vapor-phase ligand metathesis of InH(CH3)2 with SiH4 giving InH2(CH3) and SiH3CH3 | ωB97X-D3(BJ) | ΔS_rxn at 298 K and 1 bar: 8.2 J/(mol K) | ΔZPE of reaction: 0.8 kJ/mol
gas-phase conversion of Nb(OH)2F3 to Nb(OH)3F2 via protonolysis by H2O with release of HF | ωB97X-D3(BJ) | ΔS_rxn at 298 K and 1 bar: -8.2 J/(mol K) | ΔZPE of reaction: -1.4 kJ/mol
abstraction reaction SiH2I2 + CF3 → SiHI2 + CHF3 in the gas phase | ωB97X-D3(BJ) | ΔS_rxn at 298 K and 1 bar: 4.3 J/(mol K) | ΔZPE of reaction: 10.5 kJ/mol
vapor-phase ligand metathesis of WO(C2H5)F3 with Zn(C2H5)2 giving WO(C2H5)2F2 and Zn(C2H5)F | ωB97X-D3(BJ) | ΔS_rxn at 298 K and 1 bar: -16.9 J/(mol K) | ΔZPE of reaction: 1.4 kJ/mol